DFT results

Within r2SCAN+rVV10, Lu₂Ir₂Ga [Immm] is found to have a V/N of 18.9 Å³/atom. PuPt₄Ge₁₂ [Im3̄] was studied in GGA-PBEsol, where its V/N equals 18.6 Å³/atom. Within r²SCAN, LiRaF3 [Pm-3m] is found to have a magnetization M of 0.00 Bohr magnetons per atom. Li₄Al₃Ge₃O₁₂I sodalite was studied in r²SCAN, where its E_f equals -2.42 eV atom⁻¹.